Simulation summary

DFT-PBEsol run on Ag3 Cu3 Sn2 (space group #6), In_Sn (site 2 of 2), 25% In-doped (remark: doubtful) finished: density of states within about 0.4 eV of the Fermi level = 0.236 states/eV per atom
DFT (LDA) run on Hf1 O4 Sn1 (space group #65), (100) surface, t_film = 13.5 Å finished: electron affinity = 6.35 eV
PBE+D4 run on hexagonal GaTe (space group P63/mmc), sheet, 3 layers finished: ionization energy = 4.69 eV; vs observed: GaTe (C2/m): ionisation energy = 4.95 eV
DFT-r2SCAN run on Hg2ZnTe3 (space group Imm2), (010) surface, 13.3 Å film finished: ionization energy = 5.17 eV
PET-MAD-S 1.6 (machine-learned potential) run on N2 Nb1 V1 (space group #156) finished: bulk modulus = 226 GPa
PET-OMAD-S (machine-learned potential) run on ordered AlAs0.25Sb0.75 (space group #160) finished: volume = 27.5 Å³/atom
r2SCAN+rVV10 run on CrO2, (001) film, about 7 Å thick, with S for the outermost O finished: net moment = 0.67 μB/atom
DFT-r2SCAN run on Ir1 Ru1 (space group #12), (100) surface, t_film = 17.5 Å finished: work function = 5.28 eV
DFT-PBE run on Mn3Sn (space group P63/mmc), (0001) surface, 6.4 Å film finished: density of states within about 0.2 eV of the Fermi level = 1.199 states/eV per atom, spin polarisation near the Fermi level = -11.39 %, largest spin moment on one atom = 2.360 μB
LAK run on V5B2Pb (space group I4/mcm) (remark: doubtful: it includes the strain energy of another functional's geometry) finished: energy of formation = -0.20 eV/atom
HSEsol run on ordered Mg0.5Hg0.5Se0.5Te0.5 (space group #156), (11-20) surface, t_film = 8.9 Å finished: computed smallest direct gap = 2.028 eV
rev-vdW-DF2 run on Cr1 Nb1 Se4 (space group #10), ultrathin sheet, 1-layer-thick film finished: work function = 5.30 eV
DFT-PBE run on C1 Si3 (space group #160), (11-20) surface, t_film = 4.9 Å finished: density of states within about 0.2 eV of the Fermi level = 0.358 states/eV per atom
PET-OMAD-S (machine-learned potential) run on Na1 Sb1 Sn1 (space group #186), (10-10) surface, t_film = 3.7 Å finished: surface energy = 0.44 J/m2
LAK run on ordered Hf0.25Zr0.75N (space group #221), C_N (next to 6 Zr), substitution level 1/32 finished: density of states within about 0.4 eV of the Fermi level = 0.322 states/eV per atom
DFT (LDA) run on Sn2Ge2S3Te (space group Pm) finished: bulk modulus = 40 GPa
DFT-PBEsol run on auricupride (AuCu3) finished: lattice constant a = 3.711 Å, density = 12.60 g/cm³, mean distance to the nearest neighbour = 2.624 Å, shortest distance between two atoms = 2.624 Å; vs observed: a = 3.749 Å (AuCu3 I type (L1_2))
DFT (LDA) run on B4N2AsP (space group R3m) (remark: doubtful: it includes the strain energy of another functional's geometry) finished: energy of formation = -0.22 eV/atom
HSE06@PBE run on ordered Ga0.5Al0.5N (space group #123), (110) surface, t_film = 10.4 Å finished: computed band gap = 1.84 eV
DFT-PBE run on CuGaSSe (space group P3m1), (11-20) surface, 7.9 Å film finished: surface energy = 0.11 J/m2
DFT-r2SCAN run on Cd1 Li1 Pt1 Sn1 (space group #216), Sn_Pt (q = 0), periodic cell with 32 atoms finished: density of states within about 0.4 eV of the Fermi level = 0.244 states/eV per atom
HSEsol run on ScN, (001) film, about 9 Å thick, with In for the outermost Sc finished: computed smallest direct gap = 1.496 eV
DFT-PBEsol run on Ga1 N3 Sc1 Y1 (space group #156) finished: lattice constant a = 3.233 Å, lattice constant c = 7.689 Å
DFT-PBE run on AgO (space group I41/a), (001) surface, 4.6 Å film finished: work function = 5.40 eV
HSE06@PBE run on thenardite (Na2SO4) (space group #70), (001) surface, t_film = 9.4 Å finished: electron affinity = 1.92 eV
DFT-PBE run on half-Heusler MgNiBi, (110) surface, t_film = 4.4 Å finished: work function = 4.00 eV
r2SCAN+SOC run on Si4 Ta1 W1 (space group #65) finished: density of states within about 0.4 eV of the Fermi level = 0.233 states/eV per atom
DFT-PBE run on α-quartz GeO2 (space group P3121), (0001) surface, 5.8 Å film finished: electron affinity = 6.27 eV
PBE+D3(BJ) run on ordered InSe0.5S0.5 (space group #160), v_In (q = 0) (next to 1 In and 3 Se), pure-element reservoirs, 28-atom supercell finished: defect formation energy = 2.55 eV
DFT-r2SCAN run on cubic GaN finished: computed band gap = 2.17 eV; vs observed: band gap = 3.3 eV (zincblende, 0 K, direct)
PET-OMat-S+D3(BJ) (machine-learned potential) run on Mg3ZnS2Se2 (space group Fmm2) finished: energy of mixing from Zn2SSe and Mg2SSe in the P-4m2 structure = 8.546 meV/atom
HSE06@PBE run on ilmenite LiNbO3 finished: computed smallest direct gap = 5.905 eV; vs observed: LiNbO3 (R3c): smallest direct gap = 3.8 eV (single crystal, optical absorption)